First-principles data

AgNCO (P2_1/m, no. 11); HSE06+D3; incompressibility: 13 GPa
CaHfIrGa (F-43m, no. 216); PET-OMat-S+D3(BJ) (machine-learned potential); incompressibility: 130 GPa
Mg2Ag2In (P4/mbm); PET-OMat-S (machine-learned potential); incompressibility: 55 GPa
MoRh3Al2 (P4/mmm, no. 123); r2SCAN meta-GGA; incompressibility: 239 GPa
VCr3Al5 (Imm2, no. 44); PET-OMat-S (machine-learned potential); incompressibility: 94 GPa
Ti2Mo2N3 (I4/mmm); SevenNet-l3i5 (machine-learned potential); incompressibility: 212 GPa
WTi2VC4 (C2/m); PET-OMAD-S (machine-learned potential); incompressibility: 275 GPa
PbGeSi14C4 (P1, no. 1); PET-MAD-S 1.6 (machine-learned potential); incompressibility: 108 GPa